First-principles data

Within GGA-PBE, 2H-SiC (space group P63mc) (+1% biaxial strain in the (0001) plane) is found to have a cell length a of 3.122 Å, a lattice constant c of 5.063 Å, a theoretical density of 3.117 g/cc, a mean nearest-neighbor separation of 1.907 Å, a smallest first-neighbour distance of silicon of 1.907 Å and a distance from Si to its farthest first-shell neighbor of 1.909 Å. In experiments on unstrained SiC (2H wurtzite, P63mc), the density is 3.2 g/cm³ (single crystal, X-ray density, X-ray diffraction). In experiments on unstrained SiC (2H, P63mc), a = 3.08 Å (approximate value).

Ga2AlN3 (space group P3m1) (-3% uniaxial strain along [11-20]) was studied in GGA-PBEsol, where its cell length a equals 3.157 Å, its lattice constant c equals 15.44 Å, its theoretical density equals 5.299 g/cc, its mean nearest-neighbor separation equals 1.909 Å, its smallest first-neighbour distance of aluminum equals 1.893 Å and its distance from Al to its farthest first-shell neighbor equals 1.911 Å.

alpha-magnesium chloride was studied in PBE+D3(BJ), where its cell length a equals 3.617 Å, its lattice constant c equals 17.57 Å, its theoretical density equals 2.382 g/cc, its mean nearest-neighbor separation equals 2.501 Å and its smallest separation between any magnesium atom and another atom equals 2.501 Å. In the lab, it shows a = 3.632, c = 17.795 Å (chloromagnesite, 298 K, X-ray diffraction) and a density of 2.32 g/cm³ (rhombohedral).

Within GGA-PBEsol, Li2Mg4CoAu (space group No. 166) (-1.2% [0001] uniaxial strain) is found to have a cell length a of 4.525 Å, a lattice constant c of 21.95 Å, a theoretical density of 4.697 g/cc, a mean nearest-neighbor separation of 2.676 Å, a smallest first-neighbour distance of lithium of 2.679 Å and a distance from Li to its farthest first-shell neighbor of 3.208 Å.

NbTi3O8 (space group No. 21) (ε_biax = +0.5% in the (001) plane) was studied in GGA-PBE, where its cell length a equals 5.493 Å, its cell parameter along the b axis equals 9.773 Å, its lattice constant c equals 5.436 Å, its theoretical density equals 4.148 g/cc, its mean nearest-neighbor separation equals 1.970 Å and its smallest first-neighbour distance of oxygen equals 1.949 Å.

Within GGA-PBEsol, CaLa2FeO6 (space group No. 148) (+1% [0001] uniaxial strain) is found to have a cell length a of 5.749 Å, a lattice constant c of 13.35 Å, a theoretical density of 6.123 g/cc, a mean nearest-neighbor separation of 2.025 Å, a smallest first-neighbour distance of iron of 1.892 Å and a distance from Fe to its farthest first-shell neighbor of 1.892 Å.

Within GGA-PBEsol, GaAlInB5N8 (space group No. 6) is found to have a cell length a of 4.767 Å, a cell parameter along the b axis of 2.783 Å, a lattice constant c of 9.902 Å, a theoretical density of 4.774 g/cc, a mean nearest-neighbor separation of 1.626 Å and a β angle of the conventional unit cell of 90.01 deg.

CuSn4P3 (space group No. 187) (1 GPa) was studied in r²SCAN, where its cell length a equals 4.861 Å, its lattice constant c equals 8.375 Å, its theoretical density equals 6.117 g/cc, its mean nearest-neighbor separation equals 2.610 Å and its d_avg (Sn site to first-shell neighbours) equals 3.056 Å.

Within PBE+U, CsBaFeO3 (space group No. 64) is found to have a cell length a of 6.031 Å, a cell parameter along the b axis of 12.09 Å and a lattice constant c of 13.14 Å.

Within PBE+U, RbTl2CrO3 (space group No. 62) is found to have a cell length a of 7.455 Å, a cell parameter along the b axis of 7.103 Å and a lattice constant c of 11.21 Å.

A sheet of GeSe (germanium selenide) was studied in GGA-PBEsol, where its cell length a equals 3.944 Å, its cell parameter along the b axis equals 4.044 Å, its mean nearest-neighbor separation equals 2.504 Å, its z_max − z_min of the atomic positions equals 2.650 Å, its smallest first-neighbour distance of germanium equals 2.504 Å and its distance from Ge to its farthest first-shell neighbor equals 2.673 Å.

Within GGA-PBEsol, a sheet of Sc3In2GaSe6Te3 is found to have a cell length a of 6.759 Å and an average nearest-neighbor distance at the 6-coordinate Sc site of 2.808 Å.